| crystal | system | theory | remark | result |
|---|---|---|---|---|
| unsaturated bond on a Si atom bonded to three O atoms, close to the interface of SiO₂ on Si(110) | 4.3 Å into the amorphous SiO2 from interface 2, total charge 0, reaction: Si-H + H′2 → Si-H′ + HH′ | HISS + transition-state theory with a kT/h prefactor | one path at one site in one model; a doubtful saddle; an unconfirmed saddle; the same calculation in HSE06 missed its lab check | log10 of the zero-point-corrected forward rate per second (at 125 °C) -20.6; log10 of the zero-point-corrected forward rate per second (at 400 °C) -6.7; log10 of the zero-point-corrected reverse rate per second (at 125 °C) -21.9; log10 of the zero-point-corrected reverse rate per second (at 400 °C) -7.4 |
| a Si dangling bond (backed by two Si and one O) near the interface of HfO2/SiO2 on Si(001) (model 2) | 0.5 Å into the Si from interface 4, the lower (001) face of Si against SiO2, total charge -1, reaction: Si-H → H in one of that atom's back bonds | HSE06 + transition-state theory with a kT/h prefactor | one path at one site in one model; a carrier stays in the bands, so the reacting atoms have another charge; this method missed its lab check | log10 of the zero-point-corrected forward rate per second (at 125 °C) -12.3; log10 of the zero-point-corrected forward rate per second (at 400 °C) -1.8 |
| a regular Si-O bond near the interface of orthorhombic Hf0.5Zr0.5O2(100) on amorphous SiO2 | 0.6 Å into the amorphous SiO2 from interface 1, total charge 0, reaction: Si-O + HCl → Si-Cl + H-O | HSE06 + transition-state theory with a kT/h prefactor | one path at one site in one model; not checked against measurements | log10 of the zero-point-corrected forward rate per second (at 125 °C) -26.7; log10 of the zero-point-corrected forward rate per second (at 400 °C) -10.3; log10 of the zero-point-corrected reverse rate per second (at 125 °C) -13.0; log10 of the zero-point-corrected reverse rate per second (at 400 °C) -2.2 |
| a Si dangling bond (backed by three Si) near the interface of Al2O3 on Si(001) | 0.5 Å into the Si from interface 2, the lower (001) face of Si against Al2O3, total charge -1, reaction: Si-H + H in a bond of the channel → bare Si + H2 | r2SCAN + transition-state theory with a kT/h prefactor | one path at one site in one model; the bonds that change differ from those named; the same calculation in HSE06 missed its lab check | log10 of the zero-point-corrected forward rate per second (at 125 °C) 1.4; log10 of the zero-point-corrected forward rate per second (at 400 °C) 6.3; log10 of the zero-point-corrected reverse rate per second (at 125 °C) 0.7; log10 of the zero-point-corrected reverse rate per second (at 400 °C) 5.9 |
| SiO₂ on pseudomorphic Si₀.₅Ge₀.₅(001) with the in-plane lattice constant of Si | Si dangling bond (backed by two Si and one Ge, a centre of the Pb family) near the interface, 0.9 Å into the Si0.5Ge0.5 from interface 1, total charge -1, reaction: Si-H + H in a bond of the channel → bare Si + H2 | r2SCAN + transition-state theory with a kT/h prefactor | one path at one site in one model; the bonds that change differ from those named; the same calculation in HSE06 missed its lab check | log10 of the zero-point-corrected forward rate per second (at 125 °C) 4.0; log10 of the zero-point-corrected forward rate per second (at 400 °C) 7.9 |
| O vacancy near the HfO₂/SiO₂/Si₀.₅Ge₀.₅(001) interface (Si₀.₅Ge₀.₅ strained to Si) | 0.3 Å into the Si0.5Ge0.5 from interface 1, the upper (001) face of Si0.5Ge0.5 against SiO2, total charge 0, reaction: Si-Si + H2O → Si-OH + H-Si | r2SCAN+rVV10 + transition-state theory with a kT/h prefactor | one path at one site in one model; not checked against measurements | log10 of the zero-point-corrected forward rate per second (at 125 °C) -25.5; log10 of the zero-point-corrected forward rate per second (at 400 °C) -9.6; log10 of the zero-point-corrected reverse rate per second (at 125 °C) -6.5; log10 of the zero-point-corrected reverse rate per second (at 400 °C) 1.6 |
| Ge dangling bond with two Ge and one O back bonds near the Ge(001)/GeO₂ interface | 0.9 Å into the Ge from interface 1, total charge 0, reaction: among the atoms of Ge-H + HCl, a step that breaks Ge-H and O-H and forms Ge-Cl and H-H | r2SCAN+rVV10 + transition-state theory with a kT/h prefactor | one path at one site in one model; a more direct path may be much lower; not checked against measurements | log10 of the zero-point-corrected forward rate per second (at 125 °C) -0.2; log10 of the zero-point-corrected forward rate per second (at 400 °C) 5.4 |
| regular O atom near the interface of SiO2 on 4H-SiC(1-100) | 1.1 Å into the amorphous SiO2 from interface 1, total charge +1, reaction: H in a bond of the channel → H on the interface's O | r2SCAN + transition-state theory with a kT/h prefactor | one path at one site in one model; not checked against measurements | log10 of the zero-point-corrected forward rate per second (at 125 °C) -0.8; log10 of the zero-point-corrected forward rate per second (at 400 °C) 5.0; log10 of the zero-point-corrected reverse rate per second (at 125 °C) -9.8; log10 of the zero-point-corrected reverse rate per second (at 400 °C) -0.3 |
| a regular Si-Si bond near the interface of SiO2 on Si0.75Ge0.25(001) strained to Si | 1.5 Å into the Si0.75Ge0.25 from interface 1, total charge 0, reaction: Si-Si + H2 → Si-H + H-Si | RPBE + transition-state theory with a kT/h prefactor | one path at one site in one model; not checked against measurements | log10 of the zero-point-corrected forward rate per second (at 125 °C) 1.4; log10 of the zero-point-corrected forward rate per second (at 400 °C) 6.3; log10 of the zero-point-corrected reverse rate per second (at 125 °C) -1.2; log10 of the zero-point-corrected reverse rate per second (at 400 °C) 4.8 |
| non-defective Ga–O bond near the interface of amorphous SiO₂ on the β-Ga₂O₃(2̄01) surface | 0.0 Å into the β-Ga2O3 from interface 1, total charge 0, reaction: Ga-O + H2O → Ga-OH + H-O | r2SCAN+rVV10 + transition-state theory with a kT/h prefactor | one path at one site in one model; the bonds that change differ from those named; not checked against measurements | log10 of the zero-point-corrected forward rate per second (at 125 °C) 7.9; log10 of the zero-point-corrected forward rate per second (at 400 °C) 10.2; log10 of the zero-point-corrected reverse rate per second (at 125 °C) 2.7; log10 of the zero-point-corrected reverse rate per second (at 400 °C) 7.1 |
| Ge dangling bond with two Ge and one O back bonds near the Ge(001)/HfO₂ interface | 0.4 Å into the Ge from interface 2, the lower (001) face of Ge against HfO2, total charge -1, reaction: Ge-H + H in a bond of the channel → bare Ge + H2 | HISS + transition-state theory with a kT/h prefactor | one path at one site in one model; the bonds that change differ from those named; may include a change elsewhere in the stack; the reactants have a lower arrangement; not checked against measurements | log10 of the zero-point-corrected forward rate per second (at 125 °C) 2.5; log10 of the zero-point-corrected forward rate per second (at 400 °C) 7.0 |
| an O vacancy near the interface of orthorhombic HfO2(100) on amorphous SiO2 | 5.0 Å into the amorphous SiO2 from interface 1, total charge 0, reaction: Si-Si + H2O → Si-OH + H-Si | r2SCAN + transition-state theory with a kT/h prefactor | one path at one site in one model; may include a change elsewhere in the stack; the start differs between HSE06 and r2SCAN; not checked against measurements | log10 of the zero-point-corrected forward rate per second (at 125 °C) -2.4; log10 of the zero-point-corrected forward rate per second (at 400 °C) 4.1 |